Crystal	Space group	Functional	Result
intermetallic LiPdAl₂(110) slab	Fm-3m, cubic	PBEsol	surface energy 1.2 J/m2
sodium lanthanum selenide (NaLaSe₂)	R-3m, rhombohedral	HSE06	computed E_gap 2.9 eV